Compound & System & Theory & Remark & Stable charge state q for any E$_{F}$ in the a-InGaZn$_{4}$O$_{7}$ gap [e] \\
\hline
Zn-site Al with added H close to the a-Al$_{2}$O$_{3}$/a-InGaZn$_{4}$O$_{7}$ interface & 6.7 Å into the amorphous InGaZn4O7 from interface 1 & DFT-HSE06 & one site in one model; shallow levels aren't counted & 2 \\
H interstitial near the amorphous HfO$_{2}$/amorphous InGaZn$_{4}$O$_{7}$ interface & 5.8 Å into the amorphous HfO2 from interface 2, bonded to 1 O at charge +1, bonded to 2 Hf at charge -1 & TASK & one site in one model; shallow levels aren't counted; its depth differs with its charge & 1 \\